HSE run on ordered W0.75Mo0.25Ru3 [Pmm2, #25], point defect B_i⁰, 32-atom cell, from the pure elements (remark: doubtful: it includes the strain energy of another functional's geometry) finished: defect formation energy = -0.87 eV
GGA-PBEsol run on Ba2MgAu4Zn3 [P-4m2], neutral Au vacancy (site 3 of 3), 30-atom cell, from the pure elements finished: defect formation energy = 1.59 eV
OFR2 run on Zr2NbSi2 [P4/mbm, #127], point defect H_i⁰, 30-atom cell, from the pure elements (remark: doubtful: it includes the strain energy of another functional's geometry) finished: defect formation energy = -0.89 eV
PET-OMAD-S (machine-learned potential) run on RuRh3 [I4/mmm], neutral Ru vacancy, 32-atom cell, Rh-rich finished: defect formation energy = 1.82 eV
BEEF-vdW run on Sc4As2SeS [P2/m, #10], point defect V_As⁰ (site 1 of 2), 32-atom cell, from the pure elements (remark: doubtful: it includes the strain energy of another functional's geometry) finished: defect formation energy = 3.26 eV
HSE run on MgCdSSe [Pm, #6], point defect V_Cd⁰ (next to 1 S and 3 Se), 32-atom cell, from the pure elements finished: defect formation energy = 3.85 eV
PET-OMAD-S (machine-learned potential) run on ScAgZn2 [Fm-3m, #225], point defect V_Sc⁰, 32-atom cell, from the pure elements finished: defect formation energy = 1.28 eV
AM05 run on InGeBr3 [P-1, #2], point defect V_Ge⁰, 30-atom cell, from the pure elements (remark: doubtful: it includes the strain energy of another functional's geometry) finished: defect formation energy = 0.44 eV
r²SCAN run on Ti9VSi6 [P312], neutral Ti vacancy (site 1 of 4), 32-atom cell, from the pure elements finished: defect formation energy = 2.85 eV
r²SCAN run on Rb4MnBr6 [R-3c, #167], point defect V_Rb⁰ (6-fold site), 44-atom cell, from the pure elements finished: defect formation energy = 4.17 eV
GGA-PBEsol run on La3YSb4 [Cmmm], neutral Y vacancy, 32-atom cell, from the pure elements finished: defect formation energy = 5.46 eV
PET-MAD-S 1.6 (machine-learned potential) run on Au4Cu [C2/m, #12], point defect Au_Cu⁰, 30-atom cell, Au-rich (remark: doubtful: it relaxed to a cell whose proportions differ from the given one's by over 8%) finished: defect formation energy = 0.05 eV
GGA-PBEsol run on LaGe5 [Immm, #71], point defect V_La⁰, 24-atom cell, Ge-rich finished: defect formation energy = 2.16 eV
r2SCAN+D3(BJ) run on Zr2Sn3S10 [P-3m1, #164], point defect S_Sn⁰ (site 2 of 2), 45-atom cell, from the pure elements finished: defect formation energy = 3.37 eV
vdW-DF run on Ir2RhAl3 [P4/mmm, #123], point defect Al_Ir⁰, 24-atom cell, from the pure elements (remark: doubtful: it includes the strain energy of another functional's geometry) finished: defect formation energy = 2.67 eV
SevenNet-l3i5 (machine-learned potential) run on Sr3Pt4Zn4 [I-42m, #121], point defect V_Sr⁰, 33-atom cell, from the pure elements finished: defect formation energy = 2.63 eV
GGA-PBEsol run on Pd4AuAl [C2/m, #12], point defect V_Au⁰, 36-atom cell, from the pure elements finished: defect formation energy = 1.73 eV
SevenNet-l3i5 (machine-learned potential) run on Th2NAsO [P3m1], neutral N vacancy, 30-atom cell, from the pure elements finished: defect formation energy = 3.38 eV
HSE run on InAl2N3 [Imm2], neutral N vacancy (next to 2 Al), 54-atom cell, from the pure elements (remark: doubtful: it includes the strain energy of another functional's geometry) finished: defect formation energy = 3.27 eV
GGA-PBEsol run on Hf2NbTe6, point defect V_Te⁰ (next to 3 Hf) in a sheet, 27-atom cell, from the pure elements finished: defect formation energy = 2.33 eV
HSE run on HfRh6Sb [P4/mmm], neutral Sb vacancy, 32-atom cell, from the pure elements (remark: doubtful: it includes the strain energy of another functional's geometry) finished: defect formation energy = 4.65 eV
HSE run on Mg2Au4Sn [C2/m], neutral Sn vacancy, 42-atom cell, from the pure elements (remark: doubtful: it includes the strain energy of another functional's geometry) finished: defect formation energy = 0.38 eV
r²SCAN run on Ca2Mg5As3N2 [I4/mmm, #139], point defect C_i⁰, 24-atom cell, from the pure elements finished: defect formation energy = 2.32 eV
r2SCAN+D3(BJ) run on Ga7AlSe5S3 [P3m1, #156], point defect S_Se⁰ (site 5 of 5), 48-atom cell, from the pure elements finished: defect formation energy = -0.33 eV
r²SCAN run on Ca2LaAlN [P4/mmm], neutral La-on-Al antisite, 30-atom cell, from the pure elements finished: defect formation energy = 2.41 eV
HSE run on Sc3ZnN [Imma, #74], point defect V_N⁰, 30-atom cell, from the pure elements (remark: doubtful: it includes the strain energy of another functional's geometry) finished: defect formation energy = 4.98 eV
r²SCAN run on AcScO3 [R-3c, #167], point defect V_O⁰, 40-atom cell, from the pure elements finished: defect formation energy = 6.81 eV
GGA-PBEsol run on TlCoB2O6 [R-3, #148], point defect V_O⁰, 30-atom cell, from the pure elements (remark: doubtful) finished: defect formation energy = 3.82 eV
SG4 run on Sc3RhPd2Ga3 [P-62m, #189], point defect Rh_Sc⁰, 27-atom cell, from the pure elements (remark: doubtful: it includes the strain energy of another functional's geometry) finished: defect formation energy = 1.48 eV
vdW-DF2 run on Mg6CuGa2 [P-62m, #189], point defect V_Mg⁰ (13-fold site), 27-atom cell, from the pure elements (remark: doubtful: it includes the strain energy of another functional's geometry) finished: defect formation energy = 0.18 eV
GGA-PBEsol run on La2ScPt4Ga3 [P-4m2], neutral Sc-on-Pt antisite (site 2 of 3), 30-atom cell, from the pure elements finished: defect formation energy = 0.74 eV
r2SCAN+rVV10+SOC run on SrRh4Si3 [P4/mmm], neutral Si interstitial, 32-atom cell, from the pure elements (remark: doubtful: it includes the strain energy of another functional's geometry) finished: defect formation energy = -1.21 eV